Calculated properties

Crystal & Space group & System & experiment & Functional & Remark & Result \\
\hline
MoTaS$_{4}$ & Pc & - & - & TASK & - & electronic density of states near the Fermi level (within about 0.4 eV) 0.401 states/eV per atom \\
Fr2NiCl6 & Fm-3m & (110) surface, 3.6 Å film & - & HISS+SOC & - & theoretical energy gap 2.79 eV \\
ScZrTaO6 & P42nm & (100) surface, 9.6 Å film & - & HISS+SOC & - & theoretical energy gap 6.03 eV \\
PdCoLaSb$_{2}$ & Cmme & - & - & HSE & - & electronic density of states near the Fermi level (within about 0.4 eV) 0.322 states/eV per atom \\
CsPbBr3 & Cmcm & - & CsPbBr3 (Pnma): bulk modulus 15.5 GPa & GGA-PBEsol & - & compression modulus 17 GPa \\
AlIn$_{5}$P$_{6}$ & Pmm2 & Ge dopant on an In site (site 2 of 3), 1 of 10 replaced & - & HSE & - & theoretical maximum bandgap in the neighbourhood of the Fermi energy 1.119 eV; theoretical occupied-unoccupied gap 0.000 eV \\
Ag$_{3}$Y$_{3}$Cd$_{4}$Mg$_{2}$ & Imm2 & - & - & GGA-PBEsol & - & ΔE$_{f}$ -0.28 eV atom⁻¹ \\
Ag2CdSiS3Te & Cm & (010) surface, 15.7 Å film & - & TM & doubtful: it includes the strain energy of another functional's geometry & γ$_{surf}$ 0.37 J/m^2 \\
Nb$_{2}$PdTe$_{6}$ & - & Sn dopant on a Nb site in a sheet, 1 of 6 replaced & - & rev-vdW-DF2 & - & electronic density of states near the Fermi level (within about 0.4 eV) 0.403 states/eV per atom \\
BaTiO$_{3}$ (BTO) & C222$_{1}$ & - & BaTiO3 (P4mm): formation enthalpy -1659.8 kJ/mol (298 K) & HSE & doubtful: it includes the strain energy of another functional's geometry & ΔE$_{f}$ -3.28 eV atom⁻¹ \\
NbTiO$_{4}$ & I4$_{1}$md & (110) face, 7.1 Å thick film & - & r²SCAN & - & electron work function 4.39 eV \\
Sr$_{2}$SnO$_{4}$ (strontium orthostannate) & Pbam & neutral interstitial Sr, 28-atom supercell, referenced to the pure elements & - & HSE & doubtful: it includes the strain energy of another functional's geometry & energy of formation 3.80 eV \\
Ag$_{3}$PdLa$_{4}$ & Pmm2 & neutral Ag vacancy (site 3 of 3), supercell of 32 atoms & - & HSE & - & electronic density of states near the Fermi level (within about 0.4 eV) 0.823 states/eV per atom \\
InRuMg$_{2}$ & P6$_{3}$/mmc & (0001) face, 16.7 Å thick film & - & GGA-PBEsol & - & electron work function 3.31 eV \\
Pd$_{4}$FeTi & Cmmm & neutral Pd antisite on the Fe site, supercell of 36 atoms & - & r²SCAN+rVV10 & doubtful & electronic density of states near the Fermi level (within about 0.4 eV) 0.604 states/eV per atom; degree of spin polarisation around E$_{F}$ -36.17 %; cell spin magnetic moment 15.57 Bohr magnetons; maximum spin magnetic moment on a single atom 3.191 Bohr magnetons \\
Sn$_{2}$RuLa$_{5}$ & - & film with its surfaces parallel to the (010) planes, slab thickness of about 12 Å, indexed in the ordered cell, La atoms nearest the surface replaced with Lu & - & HSE & - & electron work function 3.32 eV \\